mercury zinc selenide (HgZn$_3$Se$_4$) (#25)
functional: r2SCAN+rVV10
electron DOS mass: 0.10 mₑ
effective electron mass m$_n$* in the direction of lowest mass: 0.09 mₑ
heaviest principal electron mass: 0.11 mₑ
energy of the next band above the CBM at the same k-point, relative to the CBM: 2.00 eV
hole density-of-states effective mass: 1.25 mₑ
hole effective mass in the lightest direction: 0.24 mₑ

cubic CdO2 (Pa-3)
functional: DFT-r2SCAN
electron DOS mass: 9.38 mₑ
effective electron mass m$_n$* in the direction of lowest mass: 2.51 mₑ
heaviest principal electron mass: 2.51 mₑ
energy of the next band above the CBM at the same k-point, relative to the CBM: 1.67 eV
hole density-of-states effective mass: 2.60 mₑ
hole effective mass in the lightest direction: 1.24 mₑ

Sr2GeP4 (I-42d)
functional: DFT-r2SCAN
electron DOS mass: 2.738 mₑ
effective electron mass m$_n$* in the direction of lowest mass: 0.96 mₑ
heaviest principal electron mass: 1.65 mₑ
energy of the next band above the CBM at the same k-point, relative to the CBM: 0.68 eV
hole density-of-states effective mass: 3.613 mₑ
hole effective mass in the lightest direction: 1.47 mₑ

LiYCu4Te4 (P2/m)
functional: r2SCAN+rVV10
electron DOS mass: 0.60 mₑ
effective electron mass m$_n$* in the direction of lowest mass: 0.27 mₑ
heaviest principal electron mass: 2.84 mₑ
energy of the next band above the CBM at the same k-point, relative to the CBM: 1.15 eV
hole density-of-states effective mass: 0.60 mₑ
hole effective mass in the lightest direction: 0.17 mₑ